Simulation summary

* reaction of adsorbed Si3H8 with adsorbed fluorine to form adsorbed SiH3SiH2SiH2 and adsorbed HF on Si/Ti-terminated C54-TiSi2(131), with cell axes ordered a < b < c: harmonic transition-state theory on RPBE//rev-vdW-DF2 (remark: a bond is so stretched that an adsorbate may be little more than its pieces; only an estimate, as no saddle converged; further bonds break past the saddle) log10 of the reverse rate constant in s⁻¹ at 300 °C, per site at unit coverages 2.8
* SiI2(a) → SiI(a) + I(a) on CoSi2(110)-Co/Si: harmonic transition-state theory on rev-vdW-DF2 (remark: this method missed its lab check on barriers) log10 of the reverse rate constant in s⁻¹ at 300 °C, per site at unit coverages 5.3, log10 γ at 300 °C, γ = reaction probability per gas-surface collision 0.0
* decomposition of adsorbed Al(CH3)F2 to adsorbed AlF2 and adsorbed CH3 on the Pt(111) surface: harmonic transition-state theory on rev-vdW-DF2 (remark: this method missed its lab check on barriers) log10 of the reverse rate constant in s⁻¹ at 300 °C, per site at unit coverages 8.4, log10 γ at 300 °C, γ = reaction probability per gas-surface collision 0.0
* the reaction Ir(hfac)(CO)2* → Ir(hfac)(CO)* + CO* on Ir(100), hfac: hexafluoroacetylacetonate: harmonic transition-state theory on RPBE//rev-vdW-DF2 (remark: a bond is so stretched that an adsorbate may be little more than its pieces; the barrier may be too low, as DFT didn't follow the whole path; it probably has a faster way to split) log10 of the reverse rate constant in s⁻¹ at 300 °C, per site at unit coverages 4.3
* reaction Al(CH3)3I* + Cu* → Al(CH3)2I* + Cu(CH3)* on Cu(111): harmonic transition-state theory on RPBE//rev-vdW-DF2 (remark: the path may rise further; only an estimate, as no saddle converged) log10 of the reverse rate constant in s⁻¹ at 300 °C, per site at unit coverages 2.2
* cleavage of adsorbed SiH3Cl to adsorbed SiH3 plus adsorbed Cl on Ru/Si-terminated CsCl-type RuSi(110) precovered to 6.2 CO per nm², supercell area of 0.97 nm²: harmonic transition-state theory on rev-vdW-DF2 (remark: this method missed its lab check on clean surfaces' barriers; the surface itself rearranges) log10 of the reverse rate constant in s⁻¹ at 300 °C, per site at unit coverages 5.6
* O loss from HCO* to give CH* and O* on the Si-terminated (110) facet of Mo3Si already carrying 17.7 Si adatoms per nm², supercell area of 1.35 nm²: harmonic transition-state theory on optB88-vdW//rev-vdW-DF2 (remark: the same calculation in rev-vdW-DF2 missed its lab check on clean surfaces' barriers; the surface itself rearranges; an adsorbed state may be short-lived; the search may have missed a lower arrangement of the layer) log10 of the reverse rate constant in s⁻¹ at 300 °C, per site at unit coverages -6.5
* Ru(cyclo[CH2CHCHCHCHCH])(C6H6)* dissociation to Ru(C6H6)* + cyclo[CH2CHCHCHCHCH]* over the Al/Ru-terminated (110) facet of RuAl: harmonic transition-state theory on rev-vdW-DF2 (remark: this method missed its lab check on barriers) log10 of the reverse rate constant in s⁻¹ at 300 °C, per site at unit coverages -0.4
* surface reaction cyclo[C(CH3)(NCH3)N(CH3)SiH]* -> cyclo[C(CH3)(NCH3)N(CH3)Si]* + H* on mixed Ni–Si-terminated NiSi(010) (cell setting with b < a < c): harmonic transition-state theory on rev-vdW-DF2 (remark: this method missed its lab check on barriers; a bond is so stretched that an adsorbate may be little more than its pieces; only an estimate, as no saddle converged) log10 of the reverse rate constant in s⁻¹ at 300 °C, per site at unit coverages 9.5
* the reaction AlClI3* → AlI3* + Cl* on Al-terminated NiAl(100): harmonic transition-state theory on optB88-vdW//rev-vdW-DF2 (remark: the same calculation in rev-vdW-DF2 missed its lab check on barriers) log10 of the reverse rate constant in s⁻¹ at 300 °C, per site at unit coverages 11.4
* dissociation of adsorbed SiI2OH into adsorbed SiI2 and OH on Si-terminated hexagonal MoSi2(10-11): harmonic transition-state theory on r²SCAN+rVV10//rev-vdW-DF2 (remark: the same calculation in rev-vdW-DF2 missed its lab check on barriers; the surface itself rearranges) log10 of the reverse rate constant in s⁻¹ at 300 °C, per site at unit coverages 8.1
* the reaction CuCl* → Cu* + Cl* on Al-terminated θ-CuAl2(001) precovered with 6.2 C2H5 per nm², 1.46 nm² cell: harmonic transition-state theory on optB88-vdW//rev-vdW-DF2 (remark: the same calculation in rev-vdW-DF2 missed its lab check on clean surfaces' barriers; the surface itself rearranges; the layer rearranges into a lower form than its reference; an adsorbed atom has sunk below the surface; the layer has a lower arrangement that the search missed) log10 of the reverse rate constant in s⁻¹ at 300 °C, per site at unit coverages 1.3
* reaction HCl* → Cl* + H* on Ni-terminated δ-Ni2Si(100) (axes b < a < c) precovered with 5.7 Cl per nm², supercell area of 1.05 nm²: harmonic transition-state theory on r²SCAN+rVV10//rev-vdW-DF2 (remark: the same calculation in rev-vdW-DF2 missed its lab check on clean surfaces' barriers) log10 of the reverse rate constant in s⁻¹ at 300 °C, per site at unit coverages 5.9
* reaction Co(EtCp)* + O* → Co(cyclo[C(CHCH3)CHCHCHCH])* + OH* on Co(0001): harmonic transition-state theory on rev-vdW-DF2 (remark: this method missed its lab check on barriers; an adsorbate's ring lies on the surface, and has nearly left its metal) log10 of the reverse rate constant in s⁻¹ at 300 °C, per site at unit coverages 8.0
* H2* → 2 H* on C6H6-precovered Mo(321) (1.8 C6H6/nm²), supercell area of 1.67 nm²: harmonic transition-state theory on r²SCAN+rVV10//rev-vdW-DF2 (remark: the same calculation in rev-vdW-DF2 missed its lab check on clean surfaces' barriers) log10 of the reverse rate constant in s⁻¹ at 300 °C, per site at unit coverages 2.2, log10 of the unblocked reaction probability per gas-surface encounter at 300 °C (no blocking by the layer) 0.0
* the reaction cyclo[C(CH2)CCHCHCH]* → cyclo[C(CH)CCHCHCH]* + H* on Si-terminated PtSi(011) (axes b < a < c) precovered with 15.8 Si per nm², 1.58 nm² cell: harmonic transition-state theory on r²SCAN+rVV10//rev-vdW-DF2 (remark: the same calculation in rev-vdW-DF2 missed its lab check on clean surfaces' barriers; the surface itself rearranges; the layer rearranges into a lower form than its reference; an adsorbed state may be short-lived; the layer rearranges into a higher form than its reference, and a lower one may exist; the search may have missed a lower arrangement of the layer) log10 of the reverse rate constant in s⁻¹ at 300 °C, per site at unit coverages 4.3
* reaction NH3* + F* → NH2* + HF* on Al/Cu-terminated η2-CuAl(001) (axes b < c < a): harmonic transition-state theory on optB88-vdW//rev-vdW-DF2 (remark: the same calculation in rev-vdW-DF2 missed its lab check on barriers) log10 of the reverse rate constant in s⁻¹ at 300 °C, per site at unit coverages 9.3
* dissociation of adsorbed Rh(CH2CHCH2)(CO)2 into adsorbed Rh(CH2CHCH)(CO)2 and H on Rh(111): harmonic transition-state theory on optB88-vdW//rev-vdW-DF2 (remark: the same calculation in rev-vdW-DF2 missed its lab check on barriers; a ligand is bound by another atom than usual) log10 of the reverse rate constant in s⁻¹ at 300 °C, per site at unit coverages 5.1
* the reaction Mo(NH3)P(PF3)3* → MoP(PF3)3* + NH3* on Mo/N-terminated β-Mo2N(001): harmonic transition-state theory on rev-vdW-DF2 (remark: this method missed its lab check on barriers; the program warned about an electronic state) log10 of the reverse rate constant in s⁻¹ at 300 °C, per site at unit coverages 1.9
* SiH4* dissociation to SiH3* + H* on the Co/Si termination of CoSi(100), EtCp-precovered at 1.9 nm⁻², supercell area of 1.56 nm²: harmonic transition-state theory on r²SCAN+rVV10//rev-vdW-DF2 (remark: the same calculation in rev-vdW-DF2 missed its lab check on clean surfaces' barriers; the saddle has no imaginary mode on a rigid slab; the saddle is mainly another motion than the bond's breaking; the slab's lower magnetic state isn't used) log10 of the reverse rate constant in s⁻¹ at 300 °C, per site at unit coverages 7.7, log10 of the unblocked reaction probability per gas-surface encounter at 300 °C (no blocking by the layer) 0.0
* surface reaction Ru(cyclo[C(CHCH3)CHCHCHCHCH])(chd)(ads) → Ru(chd)(ads) + cyclo[C(CHCH3)CHCHCHCHCH](ads) on Ru(0001), chd: 1,3-cyclohexadiene: harmonic transition-state theory on RPBE//rev-vdW-DF2 (remark: the barrier may be too low, as DFT didn't follow the whole path) log10 of the reverse rate constant in s⁻¹ at 300 °C, per site at unit coverages 0.3
* surface reaction Si2H6* + F* ⟶ SiH3SiH2* + HF* over Si-terminated TaSi2(10-12) with 15.7 nm⁻² of preadsorbed F, supercell area of 1.53 nm²: harmonic transition-state theory on RPBE//rev-vdW-DF2 (remark: the surface itself rearranges; the layer rearranges into a lower form than its reference; an adsorbed state may be short-lived; the layer has a lower arrangement that the search missed; the search may have missed a lower arrangement of the layer; may include a further rebuilding of the surface) log10 of the reverse rate constant in s⁻¹ at 300 °C, per site at unit coverages -3.9
* the reaction OH* → H* + O* on Al/Rh-terminated RhAl(110) precovered with 8.9 O per nm², 1.01 nm² cell: harmonic transition-state theory on optB88-vdW//rev-vdW-DF2 (remark: the same calculation in rev-vdW-DF2 missed its lab check on clean surfaces' barriers; the surface itself rearranges; the layer rearranges into a higher form than its reference, and a lower one may exist; the barrier may be too high, as the path starts above the reactants' lowest state; may include a further rebuilding of the surface) log10 of the reverse rate constant in s⁻¹ at 300 °C, per site at unit coverages 4.2
* the reaction SiH2I* → SiH2* + I* on Si-terminated ZrSi2(021) (axes c < a < b): harmonic transition-state theory on optB88-vdW//rev-vdW-DF2 (remark: the same calculation in rev-vdW-DF2 missed its lab check on barriers) log10 of the reverse rate constant in s⁻¹ at 300 °C, per site at unit coverages 5.2